Crystal; Symmetry; Case; Functional; Result
Ni₂CuAl₃; P3̄m1; -; DFT-PBEsol; lowest zone-centre optic mode frequency (negative when imaginary) 122.0 cm⁻¹
Cu₂GeSTe₂; Imm2; -1.5% uniaxial strain along [001]; PET-OMat-S (machine-learned potential); lowest zone-centre optic mode frequency (negative when imaginary) 49.67 cm⁻¹
MgSiO₃; Ibam; +1.12% shear strain between [001] and [010]; DFT-PBEsol; lowest zone-centre optic mode frequency (negative when imaginary) 17.89 cm⁻¹
AgAuO2; Pmmm; -; DFT-PBEsol; lowest zone-centre optic mode frequency (negative when imaginary) 71.56 cm⁻¹
HgAl₂; Fm3̄m; on the lattice of AuAl2; DFT-PBEsol; lowest zone-centre optic mode frequency (negative when imaginary) 250.7 cm⁻¹
InAlGa₂As₄; Amm2; -; DFT-HSE06; lowest zone-centre optic mode frequency (negative when imaginary) 52.13 cm⁻¹
In₃Al₃As₂Sb₄; P3m1; on the lattice of In3Al3P2Sb4; DFT-PBEsol; lowest zone-centre optic mode frequency (negative when imaginary) 23.37 cm⁻¹
Rb₂ZnCl₄; I4/mmm; -; DFT-r2SCAN; lowest zone-centre optic mode frequency (negative when imaginary) 57.63 cm⁻¹
CdHgZn₂Se₄; P4̄2m; +3% shear strain between [110] and [001]; DFT-PBEsol; lowest zone-centre optic mode frequency (negative when imaginary) 30.45 cm⁻¹
CO2; Pnma; -; HSE06+D3; lowest zone-centre optic mode frequency (negative when imaginary) 46.60 cm⁻¹
pyrite-type ZnSe₂; -; -; DFT-PBEsol; "lowest zone-centre optic mode frequency (negative when imaginary) 52.32 cm⁻¹; average lattice thermal conductivity at 300 K 1.605 W/(m K); mean phonon thermal conductivity κph at 300 K, excluding phonon-isotope scattering 1.611 W/(m K)"
In₅P₂As₂Sb; Cm; -0.8% uniaxial strain along [100]; PET-OMAD-S (machine-learned potential); lowest zone-centre optic mode frequency (negative when imaginary) 39.91 cm⁻¹
HgSe; Pnma; -0.75% biaxial strain in the (100) plane; rVV10; lowest zone-centre optic mode frequency (negative when imaginary) 16.28 cm⁻¹
CsRb₃AuICl₂; Pm; -; DFT-r2SCAN; "lowest zone-centre optic mode frequency (negative when imaginary) 24.69 cm⁻¹; relative permittivity εr (electronic contribution, averaged over directions) 2.689; directionally averaged long-wavelength refractive index 1.640"
RuCuGa₂; Fm3̄m; -; DFT-PBEsol; lowest zone-centre optic mode frequency (negative when imaginary) 129.0 cm⁻¹
Sr2Cd3O5; Cmmm; -; DFT-r2SCAN; lowest zone-centre optic mode frequency (negative when imaginary) -176.7 cm⁻¹